Zr4Pt2N (space group Fd-3m), (211) surface by r²SCAN -> surface energy 2.13 J/m²
B2Ta2W (space group P4/mbm), (301) surface by r²SCAN -> surface energy 3.75 J/m²
C4OSi4 (space group P-3m1), (10-10) surface by r²SCAN -> surface energy 2.62 J/m²
SiTe2O8 (space group P2/c), (11-2) surface by r²SCAN -> surface energy 0.98 J/m²